The Cd_Pd defect (11-fold site) in trigonal Pd2Si (dipalladium silicide) (space group P31m) (1 in 18) was studied in DFT-HSE06 (remark: doubtful: it includes the strain energy of another functional's geometry), where its substitutional energy equals 1.35 eV.